Calculated properties

Q: What does PBEsol give for 2H-CoAgO2 [P63/mmc] (under biaxial strain of +1.5% in the (0001) plane)?
A: The cell volume per atom is 10.9 Å3/atom.

Task: estimate the PET-MAD-S 1.6 (machine-learned potential) result for Ta3Mg2Ba3Sb10 [Amm2].
Answer: formation energy per atom -0.16 eV per atom